Calculated properties

Compound & Space group & Case & Theory & Remark & E_f [eV per atom] & experiment \\
\hline
Mn2Ni & P4/nmm & - & DFT-PBEsol & - & 0.00 & - \\
CeMgPd & P-62m, #189 & - & PET-OMat-S (machine-learned potential) & - & -0.55 & - \\
Ga4Te2SeS & P3m1 & - & PBE+D3(BJ) & - & -0.44 & - \\
AlGa5N3Sb3 & Pm, #6 & - & DFT-PBE & - & -0.09 & - \\
antimony(III) telluride (Sb2Te3) & Pnma, #62 & - & PBE+D3(BJ) & - & -0.08 & Sb2Te3 (rhombohedral, R-3m): formation enthalpy -56.5 kJ/mol (298 K) \\
Li6MnO4 & P42/nmc & - & PBE+U & - & -2.08 & - \\
Pb2AlNbO6 & P4/mmm & - & WC & doubtful: it includes the strain energy of another functional's geometry & -2.19 & - \\
Ba2ScNbSe6 & Fm-3m & - & DFT-PBEsol & - & -1.45 & - \\
MgAlCH & P4/mmm, #123 & - & SevenNet-0 (machine-learned potential) & doubtful: it relaxed to a cell whose proportions differ from the given one's by over 8% & -0.01 & - \\
O6OsSr2Zn & Fm-3m, #225 & - & MACE-MPA-0 (machine-learned potential) & - & -2.05 & - \\
ordered Nb0.5Ta0.5B & P4/mmm, #123 & - & SCAN & doubtful: it includes the strain energy of another functional's geometry & -0.64 & - \\
ordered W0.5Mo0.5Se2 & P-6m2, #187 & - & optB88-vdW & doubtful: it includes the strain energy of another functional's geometry & -0.56 & - \\
PtSSe3Zr & P3m1, #156 & - & DFT-r2SCAN & doubtful: it includes the strain energy of another functional's geometry & -1.05 & - \\
CdCu2O4Si & P4mm, #99 & - & rVV10 & - & -0.82 & - \\
AlGaIn2Sb4 & Cm, #8 & - & SevenNet-0 (machine-learned potential) & - & -0.13 & - \\
Si4C3Ge & P-4m2 & - & PET-OMAD-S (machine-learned potential) & - & 0.03 & - \\
AlIn2O6Y & R3, #146 & - & DFT-PBEsol & - & -2.43 & - \\
Pd6ZnBBi & P-6 & - & DFT-r2SCAN & - & -0.26 & - \\
In4PAs3 & Cm & - & DFT-r2SCAN & - & -0.39 & - \\
BiS3Sb & - & 2D sheet & DFT-PBE & - & -0.28 & - \\
AlAs3GaIn & P63mc, #186 & - & LAK & doubtful: it includes the strain energy of another functional's geometry & -0.45 & - \\
AgInLi4Sn2 & R-3m, #166 & - & PET-OMat-S (machine-learned potential) & - & -0.32 & - \\
BiGeSbTe4 & R3m, #160 & - & rev-vdW-DF2 & - & -0.02 & - \\
IrCu & P-6m2 & - & DFT-PBEsol & - & 0.16 & - \\